Within optB88-vdW//rev-vdW-DF2, the reaction AlFI₂* → AlFI* + I* on Al-terminated D023-ZrAl₃(110) (remark: this method puts whole depositions too far uphill) is found to have a reaction energy at infinite separation of the adsorbed species of 0.03 eV.
Within optB88-vdW//rev-vdW-DF2, the reaction CHCHCCHC* → CHCHCCH* + C* on Al-terminated NiAl(100) (remark: not checked against measurements) is found to have a reaction energy at infinite separation of the adsorbed species of -0.51 eV.
The reaction Si2Cl6 → SiCl3* + SiCl3* (dissociative adsorption; SiCl3 = trichlorosilyl) on bare AlN(10-10) (0.93 nm² cell) was studied in RPBE//r2SCAN+rVV10 (remark: not checked against measurements), where its ΔE_rxn from the separated reactants to the product equals -1.14 eV.
Within r2SCAN+rVV10//rev-vdW-DF2, the reaction ZrF4* + Si* → ZrF3* + SiF* on Si-terminated ZrSi2(021) (axes c < a < b) (remark: this method puts whole depositions too far uphill) is found to have a reaction energy at infinite separation of the adsorbed species of -0.24 eV.
Ni(tmeda)Cl₂(ads) + B(ads) → Ni(tmeda)Cl(ads) + BCl(ads) on Ni(111) (tmeda: tetramethylethylenediamine) was studied in RPBE//rev-vdW-DF2 (remark: this method puts whole depositions too far uphill), where its reaction energy at infinite separation of the adsorbed species equals -1.79 eV.
Within HSE06-D3(BJ)//r2SCAN+rVV10, the reaction BH2* + H* → BH* + H2(g) (elimination from an adsorbed fragment; the group's H leaves with the other site's H) at two neighbouring atoms of a step's edge (Si-BH2 and Si-H) on otherwise H-saturated Si(001)(2×1) containing SB steps without rebonding (4.73 nm² simulation cell) (remark: not checked against measurements) is found to have a best-site reaction energy, products separated of 1.57 eV.
Within optB88-vdW//rev-vdW-DF2, the reaction C2H6* → C2H5* + H* on Ir(100) (remark: not checked against measurements) is found to have a reaction energy at infinite separation of the adsorbed species of -0.35 eV.
The reaction Cl* + H* → HCl(g) (recombinative desorption) at the two atoms of one dimer (Ga-Cl and P-H) on otherwise clean 2×4-reconstructed GaP(001) with mixed (heteronuclear) dimers (computational cell spanning 2.36 nm^2) was studied in RPBE//r2SCAN+rVV10 (remark: not checked against measurements), where its ΔE_rxn (to separated products) equals 1.24 eV.
The reaction N-SiHCl2* + NH2 → N-SiCl2(NH2)* + H (ligand's substitution by a radical; following N-H* + SiHCl3 → N-SiHCl2* + HCl; the grafted Si is bonded to one NH of the surface) on β-Si₃N₄ (0001) surface with NH₂ and NH densities of 6.0 and 6.0 nm⁻², respectively (1.50 nm² simulation cell) was studied in HSE06-D3(BJ)//r2SCAN+rVV10 (remark: not checked against measurements), where its energy of reaction between isolated reactants and isolated products equals -0.87 eV.
The reaction Cl* + H* → HCl(g) (recombinative desorption) at two top atoms that face each other across a trough (Ge-Cl and Ge-H) on otherwise H-terminated Ge(110) (1.36 nm² simulation cell) was studied in rev-vdW-DF2//r2SCAN+rVV10 (remark: not checked against measurements), where its energy of reaction to the separated products equals 2.17 eV.
the reaction SiBr3Cl* → SiBr2Cl* + Br* on Sc/Si-terminated ScSi(010) (axes c < a < b) was studied in RPBE//rev-vdW-DF2 (remark: not checked against measurements), where its reaction energy at infinite separation of the adsorbed species equals -1.46 eV.
the reaction CH2C(CH2)NC* → CH2CCH2* + CN* on Ni/Si-terminated NiSi(111) was studied in RPBE//rev-vdW-DF2 (remark: not checked against measurements), where its reaction energy at infinite separation of the adsorbed species equals -0.38 eV.
Within r2SCAN+rVV10//rev-vdW-DF2, the surface reaction SiHCl₃* → SiHCl₂* + Cl* over Si-terminated CoSi₂(111) with a preadsorbed ethylcyclopentadienyl density of 3.4 per nm² (periodic surface cell of 1.49 square nanometres) (remark: not checked against measurements; the layer rearranges into a lower form than its reference; the layer has a lower arrangement that the search missed) is found to have a reaction energy at infinite separation of the adsorbed species of -0.22 eV.
Within RPBE//rev-vdW-DF2, the reaction SiF2I2* → SiFI2* + F* on Mo/Si-terminated tetragonal MoSi2(110) (remark: not checked against measurements) is found to have a reaction energy at infinite separation of the adsorbed species of -0.38 eV.
Within r2SCAN+rVV10, the reaction O-H* + SiH2(NMe2)2 → O-SiH2(NMe2)* + HNMe2 (first ligand exchange) on (101) face of α-cristobalite (SiO₂) bearing 4.9 single silanols (≡Si–OH) per square nanometre (computational cell spanning 1.63 nm^2) (remark: not checked against measurements; other bonds change too) is found to have an E(separated products) − E(separated reactants) of -0.91 eV, a net energy change for adsorption plus surface reaction, starting from separated reactants and excluding product desorption of -1.65 eV and a ΔE_des (gaseous product) of 0.74 eV.
Within r2SCAN+rVV10//rev-vdW-DF2, *CHCC → *CCC + *H on the Al/Ru-terminated RuAl(110) facet (remark: not checked against measurements; the slab's lower magnetic state isn't used) is found to have a reaction energy at infinite separation of the adsorbed species of 0.06 eV.